DFT results

crystal  case  theory  remark  result
low-density a-InGaZnO4 (ρ = 4.75 g/cm³)  In atom (bonded to 5 O; 4.00 Å from the defect) at interstitial H (charge -1; as a hydroxyl; nearest metals Zn at 2.4 Å, In at 2.6 Å, In at 2.6 Å, In at 2.9 Å and Zn at 3.2 Å)  DFT-r2SCAN  not checked against measurements; a learned potential made the glass; it may ionize in a larger cell; metals trap two of the electrons, and in HSE06 such forms are almost never as stable as charge +1; without the cell's charged background, about 0.2 eV higher per unit of positive charge; with the core hole its sign may differ  initial-state In 1s binding-energy shift (relative to its element's mean in the defect-free film) -0.03 eV; initial-state In 1s binding-energy shift (relative to the same atom without the defect) 0.13 eV
α-cristobalite SiO2(101) with 4.9 single silanols per nm²  surface O atom (bonded to Si, and to Hf of the adsorbate; 0.3 Å below the adsorbate-free surface's top heavy atom) beside the adsorbed product of the step O-HfBr3* + H2O → O-HfBr2(OH)* + HBr (earlier: HfBr4 binds at O-H and loses Br as HBr), coverage 0.61 per nm²  HSE06 ΔSCF on r²SCAN+rVV10 geometries  its lab check passed, but had no case like this; the product may have lower forms  core-level O 1s binding energy (from the vacuum level of the adsorbate-free surface, calibrated to one measured line) 536.99 eV; core-level O 1s binding-energy shift (relative to the substrate's own line) -0.96 eV